Simulation summary

[r²SCAN+rVV10] a single Al adatom on Si(111), with one F on each top Si atom (remark: may depend on the cell and k-mesh; an idealized termination): d_min(adatom–F) at the lowest-energy adsorption site = 2.05 Å, adsorption height at the most stable site, measured from the clean surface's topmost atom = 1.28 Å, absolute Hirshfeld spin moment of the adatom at its most stable site = 0.00 Bohr magnetons
[r²SCAN+rVV10] single Al atom adsorbed on TiN(111) with a complete F overlayer at the bulk-continuation N sites (remark: the adatom is metastable, as it's lower once it enters or rearranges the surface; an idealized termination): d_min(adatom–F) at the lowest-energy adsorption site = 1.86 Å, adsorption height at the most stable site, measured from the clean surface's topmost atom = 1.86 Å, net Bader charge at the lowest-energy adsorption site = 1.02 e, absolute Hirshfeld spin moment of the adatom at its most stable site = 0.00 Bohr magnetons